| crystal | symmetry | functional | remark | ΔH_mix relative to Ca3SiO (Imma) and Ba3SiO (Imma) [meV atom⁻¹] |
|---|---|---|---|---|
| Ba2CaSiO | No. 12 | LDA | doubtful: it includes the strain energy of another functional's geometry | 69.60 |